Simulation summary

1. N$_2$ScY (C2/m), R$\bar{3}$m-ordered: WC (remark: doubtful: it includes the strain energy of another functional's geometry) relative energy vs. C2/m ordering -9.770 meV atom⁻¹